Calculated properties

According to r2SCAN, La2Pd6B (P-3m1) has a resistivity–mean free path product along the worst axis of 31.7 ×10⁻¹⁶ Ω m².